First-principles data

r²SCAN+rVV10 run on Ba-substituted polar orthorhombic Hf0.5Zr0.5O2 with Ba on 3.12% of cation sites and 1.56% of the O sites vacant to compensate it, clamped to the polar phase's (111) plane at -2% biaxial strain, in its own lowest orientation, one quasi-random Zr16Hf15BaO63 cell finished: effective coordination number of Ba = 6.9, mean bond length of Ba = 2.579 Å, effective coordination number of Hf = 6.7, mean bond length of Hf = 2.115 Å, effective coordination number of Zr = 6.7, mean bond length of Zr = 2.131 Å
r²SCAN+rVV10 run on Ba-substituted polar orthorhombic HfO2 with Ba on 6.25% of cation sites and 3.12% of the O sites vacant to compensate it, (111) film at 0% biaxial strain, one quasi-random Hf30Ba2O62 cell finished: effective coordination number of Ba = 6.7, mean bond length of Ba = 2.599 Å, effective coordination number of Hf = 6.5, mean bond length of Hf = 2.125 Å, effective coordination number of O = 3.2, mean bond length of O = 2.126 Å
r²SCAN+rVV10 run on non-polar orthorhombic (Pbcn) HfO2 with Ba on 6.25% of the cation sites and W on 6.25% of the cation sites, stress-free, one quasi-random Hf28Ba2W2O64 cell finished: effective coordination number of Ba = 6.8, mean bond length of Ba = 2.540 Å, effective coordination number of Hf = 5.8, mean bond length of Hf = 2.086 Å, effective coordination number of W = 5.4, mean bond length of W = 1.905 Å